Calculated properties

r²SCAN predicts that Cs2Ag2ZrSe4 (C2) has an energy measured from that of the C222 ordering with an unlike-pair fraction of 100% of 122.9 meV per atom.